{"compound": "MoAlB MAB phase", "system": "(001) surface, thickness t = 10.8 Å", "method": "r2SCAN+rVV10", "vacuum work function [eV]": 4.4}